Computed values

[HSE06@PBE] Hf₃ZrS₃Se₅ [P3m1], under biaxial strain of +1.2% in the (0001) plane: computed minimum direct band gap = 2.121 eV
[DFT-PBE] PbSi₅C₆ [P31m]: computed minimum direct band gap = 2.530 eV
[DFT (LDA)] K₂ClBr [R3̄m], -3% biaxial strain in (0001), no Poisson relaxation: computed minimum direct band gap = 4.405 eV
[GW (G₀W₀@PBE)] zinc-blende GaP [F4̄3m], under biaxial strain of +1.2% in the (001) plane: computed minimum direct band gap = 2.129 eV [expt.: unstrained GaP (F-43m): smallest direct gap 2.89 eV]
[GLLB-SC] ZnGa₂Se₄ [I4̄], fixed CdGa₂Se₄ cell: computed minimum direct band gap = 2.207 eV [expt.: unstrained ZnGa2Se4 (defect chalcopyrite, I-4): band gap 2.2 eV (298 K, approximate)]
[DFT-PBEsol] InGaZnO₄ [R3m], +1% [112̄0] uniaxial strain: computed minimum direct band gap = 1.127 eV [expt.: unstrained InGaZnO4 (R-3m): band gap 3.5 eV (single crystal)]
[vdW-DF-cx] RbKAs₂F₁₂ [P1̄], under biaxial strain of +1.6% in the (001) plane: computed minimum direct band gap = 5.197 eV
[PBEsol0] AlInGa₂S₆ [R3]: computed minimum direct band gap = 2.999 eV
[vdW-DF-cx] α-BeI₂, +1.6% strain along [001], no Poisson relaxation (remark: doubtful: a control may not isolate what it is meant to, or may not be quite as described): computed minimum direct band gap = 4.012 eV
[DFT-PBEsol] Sb₂Se₂Te, isolated sheet, in-plane ε_xx = ε_yy = +3%: computed minimum direct band gap = 0.951 eV
[DFT-PBE] Pb₂ZrSnO₆ [I4mm], under biaxial strain of -0.5% in the (001) plane: computed minimum direct band gap = 2.739 eV
[HSE06@PBE] orthorhombic ZnSiN2 [Pna21], +0.8% biaxial strain in the (010) plane: computed minimum direct band gap = 5.114 eV